DFT results

Crystal & System & Theory & Remark & Result \\
\hline
Pca2_1 HfO2 (101) slab in vacuum (8 cation layers) & polar axis c, with 1 × (OH⁻ added on the positive face and H⁺ added on the negative face) per 36 Å² cell & PBEsol on r²SCAN+rVV10 geometries & not checked against measurements; the bare film is only metastable & ΔE per surface charge pair added by H2O uptake, vs. the bare slab (negative if favorable) -3.276 eV \\
a free-standing (100) film of 6 cation layers cut from polar orthorhombic (Pca21) Hf0.5Zr0.5O2 & polar axis c, Hf and Zr in alternate planes, with 1 × (O replaced by 2 Cl) on each face per 26 Å² cell & LDA on r²SCAN+rVV10 geometries & not checked against measurements; the bare film is only metastable & surface reaction energy for HCl on the bare film, per O swapped for 2 Cl with H2O eliminated (negative if downhill) -1.355 eV \\
a free-standing (001) film of 6 cation layers cut from tetragonal (P42/nmc) ZrO2 & indexed on a 3.6 × 3.6 × 5.2 Å cell, with 2 HCl taken up on each face per 26 Å² cell & LDA on r²SCAN+rVV10 geometries & not checked against measurements; the bare film is only metastable & integral adsorption energy per HCl, starting from the uncovered film (negative for exothermic uptake) -1.736 eV \\